Relaxed structures from a DFT study of these cases:
- a Si vacancy with added H near the interface of nitrided SiO2 on 4H-SiC(11-20)
- a Si vacancy near the interface of nitrided SiO2 on 4H-SiC(11-20)

They can include metastable forms and reference structures, such as a clean host or a free molecule. Learned potentials proposed many of the starting structures, and made any amorphous part.

A periodic cell (C68H5N12O60Si106, charge -1), relaxed in r2SCAN:
251
Lattice="10.6618 0 0 0 10.0772 0 0.2082 1.0451 27.3764" pbc="T T T"
Si 2.635 0.171 0.605
C 2.723 2.133 0.564
Si 0.946 2.883 0.642
Si 8.015 0.404 0.734
Si 9.95 5.388 0.689
Si 6.197 7.818 0.716
C 6.302 9.692 0.704
Si 6.266 2.856 0.789
Si 4.587 5.289 0.782
Si 0.935 7.843 0.777
N 7.852 2.154 0.911
N 0.875 4.646 0.854
N 6.211 4.609 0.898
N 4.621 7.041 0.904
N 10.008 7.139 0.9
N 1.004 9.607 0.851
C 0.039 2.13 2.134
C 8.932 4.67 2.127
C 3.617 9.662 2.129
Si 0.074 0.241 2.176
Si 5.375 0.266 2.206
C 5.346 2.149 2.247
Si 3.581 2.748 2.209
Si 8.91 2.78 2.183
C 3.581 4.645 2.221
Si 1.817 5.275 2.21
Si 7.162 5.287 2.204
C 1.873 7.156 2.221
C 7.203 7.174 2.152
Si 3.644 7.755 2.212
Si 8.978 7.802 2.187
C 8.961 9.703 2.16
Si 2.717 0.222 3.718
Si 8.067 0.251 3.743
C 2.692 2.121 3.728
Si 0.916 2.755 3.73
Si 9.819 5.286 3.736
Si 6.296 7.802 3.737
C 0.936 9.69 3.741
C 6.284 9.695 3.73
C 8.062 2.155 3.753
Si 6.269 2.771 3.771
C 0.933 4.648 3.75
C 6.283 4.664 3.761
Si 4.492 5.278 3.768
C 4.515 7.179 3.764
C 9.828 7.188 3.751
Si 0.955 7.797 3.76
Si 0.058 0.243 5.291
Si 5.392 0.244 5.281
C 0.048 2.137 5.277
C 5.379 2.139 5.29
Si 3.598 2.755 5.283
Si 8.936 2.765 5.3
C 3.602 4.645 5.291
C 8.937 4.655 5.278
Si 1.824 5.277 5.293
Si 7.161 5.287 5.299
C 1.838 7.174 5.287
C 7.173 7.181 5.271
Si 3.617 7.8 5.295
Si 8.947 7.803 5.295
C 3.612 9.69 5.264
C 8.943 9.692 5.281
C 2.714 2.137 6.821
C 8.047 2.141 6.833
Si 0.938 2.761 6.826
Si 6.268 2.764 6.835
C 0.939 4.649 6.826
C 6.273 4.654 6.83
Si 4.496 5.281 6.833
Si 9.826 5.284 6.83
C 4.501 7.177 6.822
C 9.833 7.178 6.825
Si 0.947 7.8 6.828
Si 6.277 7.805 6.814
C 0.945 9.69 6.828
C 6.274 9.692 6.812
Si 2.721 10.32 6.823
Si 8.052 10.322 6.832
C 1.839 7.177 8.349
C 7.163 7.184 8.332
C 5.38 2.135 8.356
C 10.712 2.137 8.361
Si 3.606 2.763 8.371
Si 8.933 2.762 8.384
C 3.606 4.652 8.36
C 8.937 4.652 8.366
Si 1.83 5.282 8.367
Si 7.161 5.291 8.377
Si 3.616 7.802 8.366
Si 8.939 7.799 8.37
C 3.609 9.692 8.358
C 8.942 9.69 8.365
Si 5.39 10.319 8.364
Si 10.716 10.32 8.381
C 2.712 2.141 9.909
C 8.044 2.136 9.92
Si 0.935 2.758 9.91
Si 6.263 2.765 9.902
C 0.939 4.648 9.898
C 6.271 4.645 9.899
Si 4.504 5.284 9.902
Si 9.819 5.282 9.917
C 4.51 7.18 9.889
C 9.843 7.177 9.896
Si 0.956 7.803 9.892
Si 6.288 7.8 9.911
C 0.948 9.691 9.921
C 6.278 9.69 9.888
Si 2.725 10.324 9.915
Si 8.052 10.315 9.92
C 7.259 7.097 11.285
C 10.715 2.128 11.444
C 5.377 2.17 11.419
C 3.623 4.658 11.428
Si 1.845 5.278 11.428
Si 7.154 5.286 11.449
C 1.854 7.184 11.399
Si 3.656 7.82 11.44
C 3.611 9.712 11.448
Si 5.412 10.325 11.442
Si 8.928 2.743 11.48
Si 3.602 2.775 11.454
C 8.935 4.632 11.458
Si 8.952 7.801 11.458
C 8.942 9.692 11.456
Si 10.717 10.308 11.483
C 2.68 2.155 13.038
Si 0.908 2.727 13.011
Si 6.257 2.761 12.995
C 0.948 4.633 12.976
C 6.286 4.666 13.029
Si 4.507 5.304 12.986
Si 9.857 5.285 12.965
C 4.43 7.149 12.977
C 9.912 7.171 12.967
Si 1.018 7.796 12.967
C 6.278 9.864 12.954
Si 2.72 10.347 13.004
Si 8.041 10.276 13.026
C 8.042 2.139 13.055
C 0.965 9.681 13.078
H 6.706 7.588 13.965
N 2.053 7.118 14.237
N 10.601 2.006 14.33
N 5.228 2.189 14.3
N 3.515 4.635 14.311
Si 1.919 5.377 14.402
N 9.027 9.577 14.365
Si 5.362 10.489 14.363
Si 9.018 2.766 14.541
Si 3.654 2.892 14.473
Si 7.268 5.352 14.492
N 7.43 7.08 14.474
Si 8.992 7.815 14.472
Si 3.643 7.862 14.471
C 3.66 9.718 14.49
C 9.035 4.664 14.563
Si 10.609 10.332 14.558
H 3.135 10.069 15.387
O 6.34 10.141 15.604
O 0.974 5.138 15.734
H 8.449 2.269 15.815
O 6.48 4.832 15.821
O 9.779 7.119 15.755
Si 10.037 5.499 15.912
O 4.222 7.341 15.905
O 3.12 2.538 15.999
O 0.46 9.903 16.085
O 4.165 4.681 17.146
Si 5.757 5.022 17.227
Si 6.419 10.017 17.17
Si 3.337 3.322 17.411
O 9.581 5.05 17.41
Si 4.68 7.587 17.426
O 7.811 9.347 17.586
O 5.186 9.101 17.668
Si 0.553 9.969 17.71
O 6.44 1.398 17.824
O 5.874 6.543 17.753
O 0.415 1.439 18.136
O 1.914 3.588 18.109
O 6.403 3.994 18.293
O 1.976 9.425 18.264
O 4.22 2.485 18.502
O 3.466 7.329 18.47
O 10.108 9.15 18.591
Si 5.825 2.555 18.732
Si 0.959 2.658 19.021
Si 9.897 5.016 18.986
Si 8.549 9.287 19.009
O 0.459 6.034 19.324
Si 2.771 8.501 19.332
O 10.335 3.532 19.462
O 7.911 8.025 19.798
O 8.641 5.49 19.908
O 8.275 10.586 19.957
O 3.951 9.323 20.07
O 1.825 2.146 20.287
O 6.286 2.318 20.252
O 1.813 7.901 20.501
Si 0.683 6.785 20.742
Si 8.454 6.864 20.765
Si 7.21 1.198 20.969
O 9.921 7.399 21.236
Si 4.57 9.776 21.483
O 6.157 10.136 21.477
Si 2.36 1.826 21.758
O 3.755 1.033 21.867
O 1.056 5.713 21.909
O 7.483 6.627 22.031
O 8.065 1.959 22.126
O 1.182 0.967 22.481
O 4.308 8.576 22.539
O 2.651 3.162 22.633
O 9.696 4.115 22.647
O 7.016 4.22 22.938
Si 8.339 3.276 23.036
Si 0.194 5.157 23.166
Si 6.855 5.798 23.287
O 5.316 6.304 23.553
Si 4.947 7.88 23.843
O 10.189 6.367 23.977
O 6.399 8.532 24.059
Si 1.03 10.839 24.077
Si 2.321 3.389 24.201
O 1.211 4.544 24.253
O 10.141 10.717 24.445
O 1.918 9.583 24.527
O 8.596 2.79 24.569
O 7.7 5.985 24.667
O 1.653 2.057 24.827
O 8.892 8.262 25.049
O 7.566 10.526 25.011
O 3.61 3.743 25.091
Si 9.106 6.661 25.119
O 4.014 8.218 25.137
Si 8.9 1.335 25.198
Si 7.437 8.937 25.201
Si 2.857 9.169 25.777
Si 4.045 3.994 26.626
O 9.54 6.125 26.582
O 6.909 8.403 26.623
O 3.397 10.491 26.616
O 9.17 1.319 26.783
O 5.598 3.476 26.832
H 0.413 3.619 26.782
O 4.114 5.623 26.845
O 1.889 8.367 26.797
H 5.971 11.085 27.19

A periodic cell (C68H5N12O60Si106, net moment 1 μB), relaxed in r2SCAN:
251
Lattice="10.6618 0 0 0 10.0772 0 0.2082 1.0451 27.3764" pbc="T T T"
Si 2.626 0.169 0.599
C 2.716 2.131 0.562
Si 0.94 2.882 0.638
Si 8.008 0.405 0.727
Si 9.941 5.387 0.686
Si 6.19 7.819 0.713
C 6.294 9.693 0.703
Si 6.26 2.856 0.791
Si 4.579 5.288 0.778
Si 0.925 7.842 0.773
N 7.845 2.155 0.916
N 0.866 4.645 0.856
N 6.203 4.609 0.902
N 4.614 7.041 0.902
N 9.999 7.138 0.902
N 0.995 9.606 0.852
C 0.032 2.13 2.136
C 8.924 4.671 2.129
C 3.608 9.662 2.129
Si 0.065 0.241 2.173
Si 5.366 0.266 2.203
Si 3.572 2.747 2.205
Si 8.902 2.78 2.183
C 3.572 4.644 2.22
Si 1.808 5.275 2.207
Si 7.154 5.288 2.203
C 1.862 7.157 2.223
C 7.193 7.175 2.156
Si 3.635 7.755 2.206
Si 8.967 7.802 2.185
C 8.951 9.704 2.16
C 5.338 2.149 2.252
Si 2.707 0.222 3.712
Si 8.057 0.252 3.741
C 2.683 2.121 3.73
Si 0.907 2.756 3.727
Si 9.809 5.287 3.733
Si 6.284 7.802 3.734
C 0.925 9.691 3.745
C 6.274 9.694 3.733
C 8.054 2.155 3.759
Si 6.26 2.77 3.772
C 0.922 4.648 3.752
C 6.273 4.664 3.765
Si 4.482 5.277 3.762
C 4.503 7.178 3.762
C 9.815 7.189 3.756
Si 0.943 7.798 3.757
Si 0.045 0.245 5.29
Si 5.38 0.242 5.279
C 5.371 2.137 5.299
C 10.701 2.138 5.282
Si 3.589 2.754 5.279
Si 8.928 2.766 5.3
C 3.591 4.644 5.289
C 8.927 4.656 5.282
Si 1.813 5.277 5.288
Si 7.151 5.286 5.298
C 1.823 7.175 5.291
C 7.158 7.181 5.277
Si 3.603 7.801 5.284
Si 8.932 7.805 5.294
C 3.599 9.69 5.265
C 8.929 9.694 5.289
C 2.707 2.137 6.824
C 8.04 2.144 6.844
Si 0.931 2.762 6.824
Si 6.26 2.764 6.838
C 0.929 4.651 6.827
C 6.262 4.65 6.835
Si 4.483 5.279 6.824
Si 9.817 5.287 6.827
C 4.481 7.176 6.816
C 9.815 7.182 6.834
Si 0.927 7.804 6.823
Si 6.259 7.801 6.811
C 0.929 9.692 6.835
C 6.259 9.691 6.823
Si 2.706 10.322 6.814
Si 8.038 10.326 6.834
C 7.155 7.163 8.334
Si 3.583 7.801 8.344
C 5.376 2.142 8.376
C 10.711 2.14 8.371
Si 3.599 2.763 8.369
Si 8.935 2.766 8.384
C 3.594 4.648 8.355
C 8.935 4.654 8.372
Si 1.817 5.285 8.362
Si 7.155 5.273 8.372
C 1.8 7.182 8.358
Si 8.919 7.806 8.37
C 3.587 9.693 8.358
C 8.926 9.695 8.381
Si 5.368 10.33 8.364
Si 10.701 10.325 8.382
Si 6.259 7.798 9.847
C 2.718 2.142 9.922
C 8.056 2.147 9.936
Si 6.269 2.736 9.932
Si 0.937 2.765 9.913
C 6.274 4.648 9.925
C 0.932 4.654 9.902
Si 4.498 5.277 9.88
Si 9.812 5.299 9.916
C 4.483 7.173 9.851
C 9.77 7.198 9.934
Si 0.904 7.805 9.899
C 0.909 9.698 9.944
C 6.284 9.676 9.865
Si 2.704 10.328 9.905
Si 8.039 10.332 9.926
C 3.651 4.651 11.426
Si 1.852 5.267 11.422
C 1.821 7.17 11.39
Si 3.587 7.796 11.375
C 3.567 9.68 11.428
C 5.429 2.072 11.482
C 10.719 2.155 11.466
Si 3.641 2.741 11.464
Si 8.938 2.786 11.482
C 8.926 4.69 11.467
Si 7.134 5.337 11.473
C 7.032 7.261 11.484
Si 8.883 7.838 11.501
C 8.865 9.726 11.522
Si 5.419 10.007 11.489
Si 10.698 10.333 11.518
C 5.909 8.003 12.26
C 4.688 7.25 12.838
C 2.712 2.164 13.047
Si 0.936 2.751 13.025
Si 6.3 2.817 12.987
C 0.971 4.654 12.984
C 6.323 4.7 13.046
Si 4.561 5.333 12.951
Si 9.877 5.316 12.974
C 9.9 7.204 12.988
Si 1.032 7.809 12.966
Si 2.746 10.359 12.987
C 8.077 2.198 13.087
C 0.983 9.698 13.101
Si 8.06 10.388 13.137
N 2.156 7.135 14.167
Si 5.556 10.551 14.243
N 5.312 2.208 14.303
N 3.577 4.67 14.283
C 3.846 9.719 14.348
N 10.636 2.034 14.351
Si 1.977 5.407 14.388
Si 3.75 7.862 14.351
N 9.051 9.616 14.41
Si 3.708 2.912 14.459
Si 7.306 5.362 14.541
Si 9.047 7.842 14.525
Si 9.067 2.813 14.579
C 9.08 4.703 14.582
N 7.501 7.084 14.616
Si 10.656 10.364 14.592
H 6.67 7.653 14.668
H 3.483 10.086 15.323
O 6.422 10.008 15.497
O 1.045 5.172 15.726
H 8.485 2.305 15.841
O 6.472 4.815 15.82
O 9.915 7.169 15.765
O 4.354 7.354 15.784
Si 10.112 5.539 15.928
O 3.163 2.558 15.969
O 0.52 9.918 16.094
O 4.162 4.694 17.146
Si 6.45 10.014 17.095
Si 5.755 5.027 17.234
Si 4.697 7.604 17.347
Si 3.344 3.324 17.401
O 9.622 5.074 17.401
O 6.428 1.437 17.644
O 5.193 9.127 17.573
O 7.827 9.357 17.563
O 5.877 6.559 17.724
Si 0.578 9.979 17.727
O 0.384 1.444 18.138
O 1.912 3.566 18.079
O 6.405 3.995 18.287
O 3.439 7.359 18.331
O 2.007 9.485 18.301
O 4.232 2.469 18.466
O 10.126 9.124 18.557
Si 5.841 2.53 18.665
Si 0.957 2.657 19.018
Si 9.918 5.026 18.987
Si 8.571 9.272 18.99
O 0.487 6.033 19.316
Si 2.809 8.493 19.302
O 10.339 3.538 19.452
O 7.922 8.013 19.766
O 8.658 5.498 19.898
O 8.306 10.57 19.931
O 4.045 9.231 20.035
O 6.305 2.24 20.165
O 1.826 2.151 20.277
O 1.861 7.881 20.468
Si 0.709 6.789 20.733
Si 8.473 6.871 20.758
Si 7.234 1.172 20.947
O 9.946 7.417 21.207
Si 4.604 9.741 21.459
O 6.189 10.114 21.473
Si 2.375 1.805 21.741
O 3.763 0.998 21.779
O 1.067 5.718 21.901
O 7.505 6.639 22.023
O 8.071 1.968 22.086
O 1.2 0.949 22.471
O 4.316 8.574 22.539
O 2.692 3.127 22.627
O 9.708 4.114 22.628
O 7.028 4.225 22.905
Si 8.347 3.277 23.012
Si 0.205 5.151 23.156
Si 6.866 5.799 23.273
O 5.326 6.3 23.538
Si 4.951 7.871 23.845
O 10.201 6.356 23.976
O 6.402 8.523 24.064
Si 1.036 10.829 24.068
Si 2.339 3.372 24.188
O 1.23 4.527 24.227
O 10.146 10.717 24.436
O 8.594 2.782 24.542
O 1.916 9.57 24.525
O 7.709 5.975 24.654
O 1.663 2.045 24.817
O 8.897 8.253 25.046
O 7.571 10.519 25.006
O 3.618 3.734 25.088
Si 9.111 6.653 25.112
O 4.013 8.207 25.137
Si 8.902 1.335 25.186
Si 7.443 8.931 25.201
Si 2.855 9.159 25.775
Si 4.042 3.991 26.622
O 9.537 6.119 26.581
O 6.917 8.402 26.628
O 3.39 10.483 26.617
O 9.163 1.33 26.776
O 5.594 3.473 26.837
H 0.405 3.617 26.78
O 4.108 5.62 26.844
O 1.884 8.362 26.799
H 5.962 11.084 27.189

A periodic cell (C68H5N12O60Si106, net moment 1 μB), relaxed in r2SCAN:
251
Lattice="10.6618 0 0 0 10.0772 0 0.2082 1.0451 27.3764" pbc="T T T"
Si 2.637 0.175 0.599
C 2.726 2.136 0.563
Si 0.951 2.887 0.637
Si 8.018 0.407 0.728
Si 9.953 5.392 0.684
Si 6.2 7.822 0.713
C 6.305 9.696 0.702
Si 6.27 2.86 0.784
Si 4.59 5.293 0.779
Si 0.937 7.847 0.774
N 7.856 2.157 0.911
N 0.878 4.649 0.854
N 6.214 4.612 0.899
N 4.625 7.045 0.908
N 10.011 7.142 0.901
N 1.007 9.611 0.851
C 0.043 2.134 2.134
C 8.936 4.674 2.126
C 3.62 9.666 2.129
Si 0.077 0.245 2.172
Si 5.378 0.27 2.2
C 5.35 2.154 2.246
Si 3.585 2.751 2.203
Si 8.914 2.784 2.178
C 3.585 4.649 2.221
Si 1.821 5.28 2.205
Si 7.166 5.291 2.2
C 1.876 7.16 2.223
C 7.206 7.178 2.154
Si 3.647 7.76 2.21
Si 8.981 7.806 2.183
C 8.964 9.707 2.159
Si 2.721 0.226 3.712
Si 8.071 0.256 3.736
C 2.696 2.125 3.728
Si 0.92 2.759 3.724
Si 9.823 5.29 3.729
Si 6.3 7.806 3.734
C 0.94 9.694 3.741
C 6.288 9.698 3.729
C 8.066 2.158 3.753
Si 6.273 2.775 3.765
C 0.936 4.652 3.75
C 6.287 4.668 3.761
Si 4.496 5.282 3.764
C 4.519 7.183 3.767
C 9.832 7.191 3.752
Si 0.958 7.801 3.756
Si 0.062 0.247 5.284
Si 5.395 0.248 5.272
C 0.052 2.141 5.277
C 5.383 2.143 5.29
Si 3.601 2.759 5.277
Si 8.94 2.769 5.292
C 3.606 4.649 5.292
C 8.941 4.659 5.277
Si 1.828 5.281 5.287
Si 7.166 5.291 5.293
C 1.842 7.178 5.289
C 7.177 7.185 5.276
Si 3.621 7.805 5.291
Si 8.951 7.808 5.288
C 3.615 9.694 5.265
C 8.947 9.697 5.28
C 2.718 2.142 6.822
C 8.05 2.145 6.832
Si 0.942 2.765 6.819
Si 6.272 2.77 6.826
C 0.943 4.653 6.827
C 6.277 4.659 6.83
Si 4.499 5.285 6.828
Si 9.831 5.288 6.822
C 4.505 7.182 6.828
C 9.837 7.183 6.825
Si 0.952 7.805 6.823
Si 6.28 7.809 6.811
C 0.948 9.694 6.828
C 6.279 9.696 6.811
Si 2.723 10.325 6.814
Si 8.056 10.328 6.822
C 7.17 7.186 8.344
Si 5.39 10.33 8.345
C 5.383 2.145 8.356
C 10.715 2.141 8.361
Si 3.607 2.769 8.366
Si 8.938 2.766 8.373
C 3.611 4.657 8.365
C 8.941 4.655 8.365
Si 1.834 5.285 8.362
Si 7.166 5.291 8.367
C 1.844 7.181 8.353
Si 3.618 7.808 8.363
Si 8.947 7.804 8.362
C 3.612 9.697 8.358
C 8.945 9.694 8.364
Si 10.721 10.325 8.372
C 2.714 2.144 9.911
C 8.047 2.141 9.917
Si 0.936 2.762 9.904
Si 6.269 2.773 9.891
C 0.943 4.65 9.899
C 6.277 4.655 9.902
Si 4.505 5.288 9.902
Si 9.828 5.281 9.907
C 4.512 7.187 9.905
C 9.851 7.177 9.889
Si 0.96 7.804 9.886
Si 6.279 7.821 9.889
C 0.95 9.693 9.92
C 6.279 9.702 9.878
Si 2.722 10.328 9.903
Si 8.06 10.324 9.907
C 7.292 7.122 11.267
C 10.715 2.133 11.445
C 5.378 2.176 11.422
C 3.623 4.662 11.435
Si 1.84 5.278 11.429
C 1.846 7.185 11.406
Si 3.63 7.821 11.438
Si 8.994 7.813 11.445
C 3.608 9.712 11.449
C 8.954 9.698 11.449
Si 5.384 10.345 11.39
Si 8.93 2.746 11.469
Si 3.591 2.778 11.454
C 8.938 4.635 11.457
Si 7.162 5.279 11.45
Si 10.731 10.316 11.478
C 6.285 9.923 12.933
C 2.676 2.155 13.041
Si 0.902 2.729 13.013
Si 6.252 2.779 12.991
C 0.945 4.634 12.98
C 6.278 4.685 13.03
Si 4.486 5.293 13.002
Si 9.856 5.284 12.967
C 4.363 7.142 13.015
C 9.908 7.172 12.967
Si 1.011 7.795 12.972
Si 8.095 10.283 13.02
Si 2.714 10.35 13.005
C 8.029 2.133 13.054
C 0.964 9.682 13.08
H 6.64 7.6 14.131
N 10.592 2.004 14.329
N 5.229 2.182 14.291
N 3.505 4.628 14.322
N 2.023 7.116 14.255
Si 1.904 5.37 14.414
N 9.03 9.574 14.364
Si 5.338 10.499 14.401
Si 3.641 2.887 14.482
Si 7.264 5.346 14.506
N 7.434 7.073 14.476
Si 8.997 7.81 14.474
Si 3.595 7.861 14.517
C 3.649 9.719 14.499
Si 9.012 2.763 14.552
C 9.028 4.662 14.564
Si 10.618 10.332 14.57
H 3.13 10.088 15.394
O 6.341 10.085 15.589
O 0.964 5.12 15.74
H 8.436 2.262 15.819
O 6.455 4.824 15.812
O 9.783 7.112 15.75
Si 10.03 5.491 15.928
O 4.201 7.345 15.929
O 3.129 2.522 16.004
O 0.465 9.896 16.085
O 4.157 4.672 17.147
Si 5.748 5.013 17.234
Si 6.425 10.003 17.173
Si 3.335 3.311 17.424
O 9.565 5.045 17.415
Si 4.677 7.581 17.454
O 7.82 9.342 17.58
O 5.877 6.536 17.745
O 5.189 9.097 17.672
Si 0.558 9.956 17.72
O 6.433 1.405 17.77
O 0.418 1.426 18.136
O 1.907 3.574 18.104
O 6.405 3.983 18.284
O 1.983 9.405 18.254
O 4.224 2.473 18.501
O 3.472 7.317 18.497
O 10.109 9.131 18.583
Si 5.831 2.54 18.722
Si 0.956 2.646 19.029
Si 9.888 5.006 18.998
Si 8.552 9.269 19.013
O 0.45 6.026 19.325
Si 2.766 8.496 19.35
O 10.328 3.518 19.456
O 7.904 8.005 19.782
O 8.63 5.475 19.913
O 8.279 10.569 19.953
O 3.945 9.324 20.076
O 6.299 2.291 20.232
O 1.83 2.138 20.286
O 1.798 7.9 20.504
Si 0.672 6.778 20.747
Si 8.442 6.852 20.768
Si 7.216 1.182 20.973
O 9.909 7.393 21.231
Si 4.571 9.772 21.491
O 6.16 10.123 21.475
Si 2.364 1.823 21.762
O 3.764 1.037 21.868
O 1.05 5.706 21.907
O 7.47 6.622 22.03
O 8.066 1.953 22.121
O 1.187 0.961 22.48
O 4.305 8.572 22.542
O 2.65 3.163 22.631
O 9.694 4.109 22.643
O 7.014 4.213 22.935
Si 8.337 3.271 23.035
Si 0.19 5.149 23.167
Si 6.848 5.79 23.29
O 5.311 6.298 23.558
Si 4.946 7.874 23.847
O 10.185 6.362 23.974
O 6.398 8.527 24.059
Si 1.032 10.836 24.076
Si 2.321 3.387 24.2
O 1.208 4.538 24.255
O 10.143 10.714 24.443
O 1.92 9.579 24.528
O 8.595 2.786 24.567
O 7.697 5.979 24.667
O 1.657 2.053 24.826
O 8.892 8.257 25.048
O 7.567 10.523 25.013
O 3.61 3.745 25.09
Si 9.103 6.657 25.116
O 4.017 8.216 25.142
Si 8.902 1.332 25.194
Si 7.437 8.934 25.198
Si 2.86 9.168 25.776
Si 4.049 3.997 26.621
O 9.54 6.125 26.581
O 6.912 8.402 26.625
O 3.4 10.49 26.617
O 9.174 1.321 26.782
O 5.601 3.479 26.831
H 0.415 3.621 26.78
O 4.116 5.626 26.845
O 1.894 8.368 26.8
H 5.974 11.087 27.187
